Calculations on the (010) facet of WSiGe (space group Pmmn, no. 59) (t_film = 4.0 Å) with DFT (PBEsol) (remark: doubtful: it includes the strain energy of another functional's geometry) yield a surface energy of 2.1 J/m².
Calculations on the (0001) facet of intermetallic Ta2MoCo9 (space group R-3m, no. 166) (t_film = 18.4 Å) with EAM (force field) yield a surface energy of 2.2 J/m².
Calculations on the (11-20) facet of ordered Cd0.5Zn0.5S0.75Te0.25 (space group P3m1, no. 156) (t_film = 4.0 Å) with DFT (r2SCAN) (remark: doubtful: it includes the strain energy of another functional's geometry) yield a surface energy of 0.2 J/m².
With DFT (PBE), we obtain for the (110) facet of ordered PbS0.25Se0.75 (space group P4/mmm, no. 123) (t_film = 6.0 Å) (remark: doubtful: it includes the strain energy of another functional's geometry) a surface energy of 0.2 J/m².
With DFT (PBE), we obtain for the (001) surface of karrooite (MgTi2O5) (space group Cmcm) (10.0 Å film) (remark: doubtful: it includes the strain energy of another functional's geometry) a surface energy of 1.1 J/m².
With DFT (PBEsol), we obtain for the (11-20) facet of ordered Hg0.25Mg0.75S0.5Te0.5 (space group P3m1, no. 156) (t_film = 10.8 Å) a surface energy of 0.3 J/m².
With PET-OMat-S (machine-learned potential), we obtain for the (001) facet of intermetallic PtNi2 (space group P2/m, no. 10) (t_film = 12.5 Å) a surface energy of 1.5 J/m².
Calculations on the (11-20) facet of Li2ZnSi3 (lithium zinc silicide) (space group P3m1, no. 156) (t_film = 4.1 Å) with DFT (PBEsol) (remark: doubtful: it includes the strain energy of another functional's geometry) yield a surface energy of 0.9 J/m².
With vdW-DF2, we obtain for the (10-10) facet of manganese antimonide (space group P63/mmc, no. 194) (t_film = 10.3 Å) (remark: doubtful: it includes the strain energy of another functional's geometry) a surface energy of 0.5 J/m².
With PET-MAD-S 1.6 (machine-learned potential), we obtain for the (001) facet of strontium fluoride (space group Pnma, no. 62) (t_film = 7.4 Å) a surface energy of 0.6 J/m². As measured, SrF2 (fluorite, Fm-3m) has a surface energy of 0.26 J/m² (controlled cleavage).
Calculations on the (100) facet of GaBP2 (space group P-4m2, no. 115) (t_film = 5.3 Å) with DFT (PBE) yield a surface energy of 1.0 J/m².
Calculations on the (100) facet of Co2ZrSi2 (cobalt zirconium silicide) (space group I4/mmm, no. 139) (t_film = 3.7 Å) with DFT (PBE) yield a surface energy of 2.5 J/m².